Compound	Space group	Method	Result
MnBaF5	C2/c, No. 15	r2SCAN+U	quadrupole coupling size (Mn) 18.9 MHz; highest NQR line (Mn) 5.08 MHz
InBi2S4F	C2/m, No. 12	r2SCAN	quadrupole coupling size (In) 202 MHz; highest NQR line (In) 33.7 MHz; field gradient Vzz (F) -5.46 ×10²¹ V/m²; field gradient's asymmetry (F) 0.32
Hf2ZrNi2	P4/mbm	r2SCAN	quadrupole coupling size (Zr) 32.7 MHz; highest NQR line (Zr) 9.81 MHz; field gradient Vzz (Ni) -3.92 ×10²¹ V/m²; field gradient's asymmetry (Ni) 0.99; quadrupole coupling size (Ni) 15.4 MHz; highest NQR line (Ni) 8.85 MHz
NH3	P213, No. 198	r2SCAN+rVV10	quadrupole coupling size (H) 0.239 MHz; highest NQR line (H) 0.187 MHz
Sr2HfVO6	C2/m	r2SCAN+U	quadrupole coupling size (Hf) 704 MHz; highest NQR line (Hf) 150 MHz; field gradient Vzz (V) 5.89 ×10²¹ V/m²; field gradient's asymmetry (V) 0.16; quadrupole coupling size (V) 7.41 MHz; highest NQR line (V) 1.58 MHz
HfUN2	R-3m, No. 166	r2SCAN	quadrupole coupling size (N) 0.047 MHz; highest NQR line (N) 0.035 MHz
Ga2CuIr4Cr	P4/mmm, No. 123	r2SCAN	quadrupole coupling size (Cu) 3.69 MHz; highest NQR line (Cu) 1.85 MHz
Zn15Ni2La2	R-3m, No. 166	r2SCAN	quadrupole coupling size (Ni) 6.18 MHz; highest NQR line (Ni) 3.09 MHz
ordered Ba0.5Sr0.5Se0.5S0.5	R3m, No. 160	r2SCAN+rVV10	quadrupole coupling size (Sr) 7.30 MHz; highest NQR line (Sr) 1.22 MHz; field gradient Vzz (Se) 0.77 ×10²¹ V/m²; field gradient's asymmetry (Se) 0.00; field gradient Vzz (S) -0.50 ×10²¹ V/m²; field gradient's asymmetry (S) 0.00
EuAl2S4	Cccm	r2SCAN	quadrupole coupling size (Al) 4.63 MHz; highest NQR line (Al) 1.37 MHz
BiAg2SbS4	Imma, No. 74	r2SCAN	quadrupole coupling size (Sb) 16.5 MHz; highest NQR line (Sb) 4.87 MHz
TiMgLa2O6	C2/m, No. 12	r2SCAN	quadrupole coupling size (Mg) 1.80 MHz; highest NQR line (Mg) 0.514 MHz; field gradient Vzz (Ti) -0.88 ×10²¹ V/m²; field gradient's asymmetry (Ti) 0.10; quadrupole coupling size (Ti) 5.28 MHz; highest NQR line (Ti) 1.13 MHz
K2BaUI8	P2/m	r2SCAN+U	quadrupole coupling size (Ba) 71.4 MHz; highest NQR line (Ba) 37.7 MHz
IrV3Hf2	R-3m, No. 166	r2SCAN	quadrupole coupling size (V) 2.12 MHz; highest NQR line (V) 0.421 MHz
Zn2Ba2I	R-3m, No. 166	r2SCAN+rVV10	quadrupole coupling size (Zn) 18.1 MHz; highest NQR line (Zn) 5.44 MHz; field gradient Vzz (I) 2.82 ×10²¹ V/m²; field gradient's asymmetry (I) 0.00; quadrupole coupling size (I) 46.9 MHz; highest NQR line (I) 14.1 MHz
CoCu2YSr2O7	Fmmm, No. 69	r2SCAN+U	quadrupole coupling size (Co) 64.4 MHz; highest NQR line (Co) 13.3 MHz